Simulation summary

At the r²SCAN+rVV10 level, a free-standing (100) film of 6 cation layers cut from polar orthorhombic (Pca21) ZrO2 (polar axis c, 1×2 cell, bare, doped with 2 Sm for Zr and 1 O vacancy per 51 Å² cell, dopants in the second cation layer) (remark: not checked against measurements) shows a mean CN_eff(Sm) of 6.15, a mean Sm–ligand bond length of 2.308 angstrom, an average Bader charge on the samarium atoms of 2.10 e, a smallest samarium–samarium spacing of 3.66 angstrom, a min. V_O–Sm spacing of 1.94 angstrom and a change in bond vectors far from the dopant atoms (mean) of 0.03 angstrom.